Computed values

## vacant arsenic site near the boundary between the Al₂O₃ overlayer and gallium-terminated GaAs(001), distance into GaAs from interface 1: 1.7 Å (upper cation-terminated (001) face of GaAs, Al₂O₃ overlayer)
HISS results
remark: one site in one model; the defect moves or rebonds away from this site; includes a wider rearrangement of the stack; the same calculation in HSE06 missed its lab check
(-1/-3) charge transition level above the VBM of GaAs: 1.55 eV

## an As vacancy near the interface of HfO2 on GaAs(110), 3.1 Å into the GaAs from interface 1, the upper (110) face of GaAs against HfO2, at a site bonded to 4 Ga
TASK results
remark: one site in one model; the defect moves or rebonds away from this site; not converged with the cell's size; the same calculation in HSE06 missed its lab check
(-1/-3) charge transition level above the VBM of GaAs: 0.94 eV